{"formula": "gaseous Ru(PMe3)⁺", "case": "quartet, cation of: (trimethylphosphine)ruthenium", "xc": "ωB97X-D3(BJ)", "Hirshfeld charge q(Ru) [e]": 0.53, "Hirshfeld charge on the trimethylphosphine ligand [e]": 0.47, "net Hirshfeld spin population at the Ru site": 2.92, "Hirshfeld spin on the P(CH3)3 fragment": 0.08}
{"formula": "a-Al2O3 (7.2 OH/nm²)", "case": "reaction OH* + Hacac → acac* + H2O (Hacac = acetylacetone (enol)), A = 1.11 nm² per cell", "xc": "rev-vdW-DF2//r²SCAN+rVV10", "remark": "r2SCAN+rVV10 missed its lab check on barriers; one patch of a glass that a learned potential made; the slab has a lower form", "barrier height measured from the adsorbed state [eV]": 0.61, "transition-state energy relative to the separated reactants [eV]": -0.66}
{"formula": "solid Hf(C17H29)(C7H7) (C17H29 has SMILES CC(C)c1c[c-](C(C)C)c(C(C)C)c1C(C)C, C7H7 has SMILES C1=CC=C[CH-]C=C1)", "case": "molecular crystal, space group P21/c, Z = 4 in the primitive cell, hypothetical structure based on the Zr analogue", "xc": "rev-vdW-DF2", "ρ [g/cm3]": 1.610, "unit cell dimension along the unique axis [Å]": 8.523}
{"formula": "InGaZnO4 (amorphous, low density, 5.53 g/cm³)", "case": "Ga atom (bonded to 4 O; to 6 O without the defect; 2.09 Å from the defect) at an O vacancy (charge +2; the missing O was bonded to 2 Ga and 1 Zn; nearest metals Ga at 1.8 Å, Zn at 2.0 Å, Ga at 2.1 Å, Ga at 3.3 Å and Ga at 3.7 Å)", "xc": "r2SCAN meta-GGA", "remark": "not checked against measurements; a learned potential made the glass; without the cell's charged background, about 0.2 eV higher per unit of positive charge; with the core hole its sign may differ", "Ga 1s binding energy shift in the initial-state approximation, relative to the Ga mean in the pristine film [eV]": 0.60, "Ga 1s binding energy shift in the initial-state approximation, relative to the same atom without the defect [eV]": 0.56}